Simulation summary

DFT-LDA gives a neutral vacancy on the Sn sublattice (V_Sn) in Ca2S4Sn [Pbam, No. 55] (supercell of 28 atoms) (remark: doubtful: the moment doesn't fit the electron count, so bands are partly filled on this k-mesh) a total magnetic moment per cell of 2.261 μ_B and a largest single-site spin moment (m_max) of 0.374 μ_B.
r2SCAN+rVV10 predicts that a neutral vacancy on the Cu sublattice (V_Cu) in Cr3Cu2S8Sb [R-3m, No. 166] (vs. pure elements, 28 atoms/cell) (remark: doubtful: it includes the strain energy of another functional's geometry) has a formation enthalpy of 1.40 eV.
r2SCAN meta-GGA gives Sb5Sc6Se [C2/m, No. 12] an E_form of -1.26 eV atom⁻¹.
BLYP predicts that a neutral La vacancy in LaPd4Al [Cmmm] (36-atom cell) has a DOS within ~0.4 eV of EF of 0.352 states/eV per atom.
DFT (PBEsol) predicts that TaMoRuPt [Pmmm] has a volume per atom of 15.1 Å³/atom.
r2SCAN meta-GGA predicts that AgInSn [R3m, No. 160] has a calculated bandgap energy of 0.00 eV.
vdW-DF3-opt1 predicts that the (110) surface of BiIrSc [F-43m, No. 216] (film 4.5 angstroms in thickness) (remark: doubtful: it includes the strain energy of another functional's geometry) has a specific surface energy of 1.18 J m-2.
PET-OMAD-S (machine-learned potential) predicts that AlAs2GaIn2P2 [P2, No. 3] has a Voigt–Reuss–Hill shear modulus of 31.54 GPa, an E_VRH of 81.46 GPa, an energy of mixing ΔE_mix (reference states: InGaPAs and InAlPAs, both in space group P2221) of 1.073 meV atom⁻¹, a Voigt-Reuss-Hill Poisson ratio ν_VRH of 0.291, a Vickers hardness (empirical model) of 4.762 GPa and a longitudinal wave velocity of the polycrystalline aggregate of 4.800 km/s.